Simulation summary

Crystal	System	Functional	Remark	Result
isolated neutral H–Ge atom pair	lowest electronic state found, relative to the separate atoms	scalar-relativistic Hartree-Fock	not checked against measurements	interaction energy (0.6 Å apart) 43.89 eV; interaction energy (0.7 Å apart) 26.86 eV; interaction energy (0.8 Å apart) 16.18 eV; interaction energy (0.9 Å apart) 9.119 eV; interaction energy (1 Å apart) 4.602 eV; interaction energy (1.1 Å apart) 1.744 eV
V_O at the 180° domain wall parallel to (100) in the polar orthorhombic Pca2₁ phase of HfO2	with the tetragonal pattern kept and the polar layers in register, charge 0, defect at (0.25, 0.75, 0.25) of the non-polar parent's cell, 3-fold O site, one defect per 51 Å² of wall, wall moving with oxygen staying in its cation tetrahedron	PBEsol on r2SCAN+rVV10 geometries	not checked against measurements; the fixed cell favours places midway through a step; depends on the cell's width	barrier for the wall to step through the defect (easier direction) 0.089 eV; barrier for the wall to step through the defect (harder direction) 0.105 eV; highest overall climb for the wall to pass the defect (easier direction) 0.404 eV; highest overall climb for the wall to pass the defect (harder direction) 0.426 eV